Simulation summary

TaN [P-62m], ε-phase structure, in shear on (01-10) along [0001], other stresses relaxed by r2SCAN -> strain normal to the plane (at 1.4% shear strain) 0.0 %, strain normal to the plane (at 3.5% shear strain) 0.1 %, strain normal to the plane (at 7% shear strain) 0.4 %, strain normal to the plane (at 10.5% shear strain) 0.8 %, strain normal to the plane (at 14% shear strain) 1.4 %, strain normal to the plane (at 17.5% shear strain) 2.2 %
cubic Y2O3 [Ia-3], Sb on Y's site, on the Y site with 6 O neighbours at a mean 2.28 Å, net spin 0 μB at charge 0 and 1 μB at charge -1, in a metastable form at charge -1 by r2SCAN (remark: one charge is never the lowest (negative U); from an extrapolated curve; such values missed their lab check) -> relaxation energy (charge -1, from the geometry of charge 0) 1.66 eV, Huang Rhys factor (charge -1, from the geometry of charge 0) 75
tetragonal PTO [No. 99], Mn at an interstitial site (Mn$_{i}$), under the most favourable growth conditions for the dopant, Δμ_Mn = -1.57 eV relative to the elemental phase by r2SCAN with HSE06 band edges (remark: a lower state may be missing; the defect may not keep this charge in a larger cell; not checked against measurements) -> formation energy with Fermi level at valence band top (charge +4) -2.95 eV
adatom of F on the Se face of free-standing Janus 2H-WSSe monolayer by rev-vdW-DF2 (remark: a carrier spreads over the cell; its spin or shape changed in this method; not checked against measurements) -> formation energy when neutral (from F2 gas) -0.76 eV
amorphous In$_2$O$_3$, In atom (bonded to 5 O; 3.44 Å from the defect) at interstitial H (charge +1; as a hydroxyl; nearest metals In at 2.4 Å, In at 2.6 Å, In at 2.7 Å, In at 2.9 Å and In at 3.0 Å) by HSE06 on r2SCAN geometries (remark: such values missed their lab check, which had only other elements; a learned potential made the glass) -> quadrupole coupling C_Q of ¹¹⁵In 240 MHz
isolated slab with 2 metal-atom layers built from bulk ferroelectric Pca21 ZrO$_2$ in the (001) orientation, polar axis along c, 1×2 cell, 1 O²⁻ moved from the negative to the positive face per 53 Å² cell, face polarity as cut by r2SCAN+rVV10 (remark: not checked against measurements; the film left that phase as it relaxed, and what it became depends on the search) -> change from the bulk in the spacing between cation layers 1 and 2 (counted from the polarization's positive face) -10.3 %
surface reaction HCOOH* + F* ⟶ HCOO* + HF* on the Ir(100) slab by harmonic transition-state theory on optB88-vdW//rev-vdW-DF2 (remark: the same calculation in rev-vdW-DF2 missed its lab check on barriers) -> log10 of the backward rate constant in s⁻¹ (300 °C, per site at unit coverages) 7.0
bare Si(100)-p(2×2) surface with asymmetric dimers, one impact of a neutral 50 eV Ar atom, tilted 30° from normal incidence, impact parameter 0.69 Å relative to the outermost Si and 1.27 Å relative to Si 1.4 Å under the top, 0 K, depth referenced to the highest host atom (negative above) by r2SCAN molecular dynamics (remark: one trajectory, not a mean) -> kinetic energy of the slab (at 562.3 fs) 10.25 eV, kinetic energy of the slab (at 688.3 fs) 8.97 eV